Simulation summary

r2SCAN molecular dynamics predicts that the recoil ejection of Mo from the surface of initially clean Mo(110) surface with H at a coverage of 4.8 × 10¹⁴ cm⁻² (kick along the outward normal to the Mo atom, which has 10 Mo-Mo and 2 Mo-H bonds to the surface and lies 1.10 Å below the highest atom, 0.84 nm² cell at 0 K, one trajectory after a recoil of 8.122 eV) has a magnetic moment within the Mo's atomic spheres (at 13.99 fs) of 0.00 μB, a magnetic moment within the Mo's atomic spheres (at 27.19 fs) of 2.28 μB, a magnetic moment within the Mo's atomic spheres (at 42.59 fs) of 3.01 μB, a magnetic moment within the Mo's atomic spheres (at 60.19 fs) of 3.70 μB, a magnetic moment within the Mo's atomic spheres (at 79.99 fs) of 4.11 μB and a magnetic moment within the Mo's atomic spheres (at 106.39 fs) of 4.31 μB.